{"formula": "Mg2 O12 Sb3 Ta1", "sg": "Cmm2, #35", "xc": "GGA-PBEsol", "static permittivity": 13.9}
{"formula": "α-calcium difluoride", "case": "+6.75% [001]/[110] shear strain", "xc": "r²SCAN", "static permittivity": 7.3, "lab value": "unstrained CaF2 (fluorite, Fm-3m): static permittivity 6.8 (298 K, colourless)"}
{"formula": "ordered Sc0.5Ga0.5N", "sg": "R-3m, #166", "xc": "GGA-PBE", "static permittivity": 53.0}
{"formula": "β-trisilicon tetranitride", "sg": "P63/m, #176", "case": "external pressure of 3 GPa", "xc": "GGA-PBEsol", "static permittivity": 8.2, "lab value": "Si3N4 (P63/m) at ambient pressure: static permittivity 7.9 (ceramic, hot-pressed, at 10 GHz)"}
{"formula": "tricesium bismuthide (Cs3Bi)", "sg": "Fm-3m, #225", "case": "external pressure of 2 GPa", "xc": "LDA", "remark": "doubtful", "static permittivity": 16.6}
{"formula": "delafossite CuRhO2", "sg": "R-3m, #166", "xc": "GGA-PBEsol", "remark": "doubtful", "static permittivity": 13.4}
{"formula": "ordered Zr0.5Ti0.5O2", "sg": "P21212, #18", "case": "(010) in-plane biaxial strain of -0.5%", "xc": "GGA-PBE", "static permittivity": 101.9, "lab value": "unstrained Zr0.5Ti0.5O2 (Pbcn): static permittivity 42 (ceramic, at 7 GHz)"}
{"formula": "ordered AlSe0.5S0.5", "sg": "P-6m2, #187", "case": "(0001) biaxial strain, ε_∥ = -3.6%, ε_⊥ = 0", "xc": "PBE+D3(BJ)", "static permittivity": 8.7}
{"formula": "Mg2 O3 Zn1", "sg": "P-3m1, #164", "case": "uniaxial [0001] strain of -1.5%", "xc": "GGA-PBEsol", "static permittivity": 13.4}
{"formula": "F12 Ga1 Rb4 V1", "sg": "P-3m1, #164", "xc": "r²SCAN+D3(BJ)", "remark": "doubtful", "static permittivity": 5.6}
{"formula": "polar orthorhombic hafnium dioxide", "sg": "Pca21, #29", "case": "uniaxial [100] strain of +2%", "xc": "GGA-PBEsol", "static permittivity": 22.2, "lab value": "HfO2 (orthorhombic ferroelectric, Pca21): static permittivity 30 (approximate value, polycrystalline film)"}
{"formula": "Cl1 K1 O3", "sg": "R3m, #160", "xc": "GGA-PBE", "static permittivity": 5.7, "lab value": "Cl1 K1 O3 (P21/m): static permittivity 5.1 (298 K, at 2 MHz)"}